DFT results

sinoite (Si2N2O), antisite oxygen on the nitrogen sublattice neighboring a nitrogen-site vacancy, charge 0, atom: O with 2 Si at 1.64 to 1.66 Å, part of the defect by r²SCAN ΔSCF (remark: such values missed their lab check) -> core-level O 1s binding-energy shift (relative to the perfect crystal) 0.35 eV, initial-state part of the O 1s shift (relative to the perfect crystal) 0.44 eV, final-state (screening) part of the O 1s shift (relative to the perfect crystal) -0.09 eV
otherwise H-passivated 4H-SiC(000-1) surface with bilayer-high steps, reaction BH3(g) → BH2* + H* (dissociative adsorption; BH2 goes to the C atom and H to the Si atom) at an atom of a step's edge and the lower terrace's nearest (bare Si and bare C), 2.62 nm² surface cell by r²SCAN+rVV10 (remark: not checked against measurements) -> reaction energy (from the separated reactants to the product) -3.78 eV
amorphous InGaZnO4 (a-InGaZnO4), O atom (bonded to 2 Ga and 1 Zn; 2.32 Å from the defect) at an O vacancy holding one H (charge -1; as H on metal; the missing O was bonded to 3 In and 1 Ga; nearest metals In at 1.6 Å, In at 1.8 Å, In at 2.2 Å, Zn at 3.5 Å and Ga at 3.6 Å) by LAK on r²SCAN geometries (remark: such values missed their lab check; a learned potential made the glass; metals trap two of the electrons, and in HSE06 such forms are almost never as stable as charge +1) -> quadrupole coupling C_Q of ¹⁷O 5.29 MHz
clean GaN(10-10), strained by +3.0% in its plane, reaction NH3(g) → NH2* + H* (dissociative adsorption; NH2 goes to the Ga atom and H to the N atom) at two bonded surface atoms (bare Ga and bare N), 1.40 nm² cell by transition-state theory on r²SCAN+rVV10 (remark: this method missed its lab check on barriers) -> log10 of the rate constant of crossing the barrier in s⁻¹ (from the adsorbed state, 700 °C) 9.8, log10 of the rate constant of crossing the barrier in s⁻¹ (from the adsorbed state, 900 °C) 10.4, log10 of the rate constant of crossing the barrier in s⁻¹ (from the adsorbed state, 1100 °C) 10.8
a free-standing (111) film of 5 cation layers cut from polar orthorhombic (Pca21) HfO2, polar axis c, with 1 × (O replaced by N on the positive face and O replaced by F on the negative face) per 45 Å² cell by r²SCAN+rVV10 (remark: not checked against measurements) -> change from the bulk in the spacing between cation layers 1 and 2 (counted from the polarization's positive face) -1.3 %, change from the bulk in the spacing between cation layers 2 and 3 (counted from the polarization's positive face) 0.3 %, change from the bulk in the spacing between cation layers 3 and 4 (counted from the polarization's positive face) 0.2 %, change from the bulk in the spacing between cation layers 4 and 5 (counted from the polarization's positive face) -0.4 %
Ir(MeCp)(cod) adsorbed on Ir(111) precovered with 0.6 (MeCp) per nm², 1.61 nm² cell, cod: 1,5-cyclooctadiene by RPBE//rev-vdW-DF2 (remark: the same calculation in rev-vdW-DF2 missed its lab check on clean surfaces) -> adsorption energy (negative if bound) 0.51 eV
bare Mo(110) surface, reaction Mo(cht)(CO)3 → Mo(cht)(CO)2* + CO* (Mo(cht)(CO)3 = tricarbonyl(cycloheptatriene)molybdenum), 1.12 nm² supercell by rev-vdW-DF2//r²SCAN+rVV10 (remark: r2SCAN+rVV10 missed its lab check on barriers; a higher saddle may lie on the way; the adsorbed molecule has a nearly broken bond) -> activation barrier (from the adsorbed state) 0.39 eV
transfer of CH3CH(CH2)CH3 from adsorbed Al(CH3CH(CH2)CH3)I to the Al-terminated γ-TiAl(110) surface to leave adsorbed AlI by RPBE//rev-vdW-DF2 (remark: this method puts whole depositions too far uphill) -> reaction energy (each species adsorbed separately) 0.19 eV
CH2NH2 adsorbed on Ru(0001) by rev-vdW-DF2 (remark: this method missed its lab check) -> formation energy (against CH4(g), NH3(g) and H2(g)) 0.06 eV
hydroxylated (101) face of α-cristobalite SiO2 with 4.9 OH nm⁻² present as single silanols, band of the symmetric Ru-C stretch of CH bonded to two C and Ru (one mode per cell) at the reacting site after the step O-H* + Ru(EtCp)(dmpd) → O-Ru(EtCp)* + Hdmpd (dmpd = 2,4-dimethylpentadienyl), cell area 1.6 nm² by r²SCAN+rVV10 (remark: the product may have lower forms) -> mean length of the stretching bonds 2.106 Å, Cartesian force constant between the bond's two atoms (along the bond) 9.0 eV/Å²
BBr* → B* + Br* on W(110) by RPBE//rev-vdW-DF2 -> activation barrier from the adsorbed reactant 0.43 eV
otherwise clean Si(001)-2×1, with one Ge atom in the nearest like top site that isn't bonded to the site, reaction H* + H* → H2(g) (recombinative desorption) at the two atoms of one dimer (Si-H and Si-H), 2.36 nm² cell by RPBE//r²SCAN+rVV10 (remark: r2SCAN+rVV10 missed its lab check on barriers) -> activation barrier 2.31 eV, reverse barrier (from the adsorbed products) 0.65 eV
pristine p(2×2)-reconstructed Si(100) with buckled dimers, C atom (bonded to H, O and 2 C) of intact adsorbed AlMe2(OiPr), surface coverage 0.85 nm⁻² by r²SCAN ΔSCF on r²SCAN+rVV10 geometries (remark: not checked against measurements; at best metastable, as a reacted form is lower; less sure, as electrons probably drifted into a level that the hole pulls down) -> core-level C 1s binding-energy shift (relative to C bonded to H, O and 2 C in gaseous AlMe2(OiPr)) -0.07 eV, final-state (screening) part of the C 1s shift (relative to C bonded to H, O and 2 C in gaseous AlMe2(OiPr)) -1.69 eV
substitutional Y on the Hf site with a paired O vacancy at the 180° domain boundary on the (010) plane in polar Pca2₁ Hf0.5Zr0.5O2, with the tetragonal pattern reversed and the polar layers in register, which is locally Pbca, cations ordered in planes that alternate along c, charge +1, defect at (0, 0, 0) and (0.25, -0.25, -0.25) of the non-polar parent's cell, 3-fold O site, one defect per 53 Å² of wall by r²SCAN on r²SCAN+rVV10 geometries (remark: not checked against measurements; the defect partly reverses its neighbours; the defect changes its form as the wall passes; the defect's form is only metastable; uncorrected for its images' field, which can attract the wall) -> size of its energy difference between the two domains 0.111 eV
tetragonal (P42/nmc) HfO2 with Mg on 9.38% of the cation sites and compensating vacancies on 4.69% of the O sites, stress-free, one quasi-random Hf29Mg3O61 cell by HSE06 hybrid DFT (remark: the same calculation in r2SCAN+rVV10 missed its lab check; the tetragonal cell is distorted, and is tetragonal only on average; nearer to cubic than to tetragonal) -> mean static permittivity (at fixed strain) 28.0, lowest principal static permittivity (at fixed strain) 23.3, middle principal static permittivity (at fixed strain) 25.5, highest principal static permittivity (at fixed strain) 35.1
clean (0001) facet of α-phase Al2O3, ordered monolayer of the carboxylic acid C9H18O2 (R-COOH → RCOO* + H*, R = octyl, H* on a surface anion), coverage 3.41 molecules nm⁻², 2 per surface cell by rev-vdW-DF2 -> number of gauche bonds in the tails 0 per cell, mean number of bonds to the surface 1.5 per molecule, mean bond length from the molecule's O to the surface's Al 1.84 Å